Simulation summary

At the SevenNet-0 (machine-learned potential) level, Y4Ru4Ga (C2/m, No. 12) shows a modulus of rigidity (Hill average) of 21.74 GPa, a Hill-averaged Young's modulus of 60.91 GPa, a Poisson's ratio (Hill) of 0.401, a vL (polycrystal) of 4.281 km/s, a polycrystalline shear wave velocity of 1.740 km/s and a Debye temperature (elastic) of 211.5 K.
According to PET-OMAD-S (machine-learned potential), PbSi3CGe3 (P3m1, No. 156) has a modulus of rigidity (Hill average) of 44.85 GPa, a Hill-averaged Young's modulus of 112.5 GPa, a second-order elastic constant C11 of 139.8 GPa, a second-order elastic constant C12 of 48.61 GPa, a second-order elastic constant C13 of 34.69 GPa and a second-order elastic constant C33 of 170.8 GPa.
According to MACE-MPA-0 (machine-learned potential), Ag5Pd3 (P2/m, No. 10) has a modulus of rigidity (Hill average) of 37.39 GPa, a Hill-averaged Young's modulus of 100.4 GPa, a Poisson's ratio (Hill) of 0.343, a vL (polycrystal) of 3.847 km/s, a polycrystalline shear wave velocity of 1.883 km/s and a Debye temperature (elastic) of 245.3 K.
According to PET-OMat-S (machine-learned potential), Zr4C3P (R-3m) has a modulus of rigidity (Hill average) of 130.3 GPa, a Hill-averaged Young's modulus of 317.2 GPa, a second-order elastic constant C11 of 351.0 GPa, a second-order elastic constant C12 of 94.78 GPa, a second-order elastic constant C13 of 114.1 GPa and a second-order elastic constant C33 of 336.9 GPa.
At the PBEsol level, cadmium(II) oxide (F-43m, No. 216) shows a modulus of rigidity (Hill average) of 15.79 GPa, a Hill-averaged Young's modulus of 45.11 GPa, an energy relative to wurtzite of 11.77 meV per atom and a Poisson's ratio (Hill) of 0.428.
At the MACE-MPA-0 (machine-learned potential) level, Ti2Ni3Si4 (P-3m1, No. 164) shows a modulus of rigidity (Hill average) of 41.20 GPa, a Hill-averaged Young's modulus of 112.0 GPa, a second-order elastic constant C11 of 193.4 GPa, a second-order elastic constant C12 of 90.01 GPa, a second-order elastic constant C13 of 108.1 GPa and a second-order elastic constant C33 of 195.3 GPa.
At the SevenNet-l3i5 (machine-learned potential) level, Fe3Pt2Ni5 (P4/mmm, No. 123) shows a modulus of rigidity (Hill average) of 72.09 GPa, a Hill-averaged Young's modulus of 192.7 GPa, a second-order elastic constant C11 of 323.2 GPa, a second-order elastic constant C12 of 94.70 GPa, a second-order elastic constant C13 of 174.2 GPa and a second-order elastic constant C33 of 236.6 GPa.
At the MACE-MPA-0 (machine-learned potential) level, Co4Cu (I4/m) shows a modulus of rigidity (Hill average) of 87.05 GPa, a Hill-averaged Young's modulus of 224.5 GPa, a second-order elastic constant C11 of 275.0 GPa, a second-order elastic constant C12 of 119.5 GPa, a second-order elastic constant C13 of 142.5 GPa and a second-order elastic constant C33 of 240.7 GPa.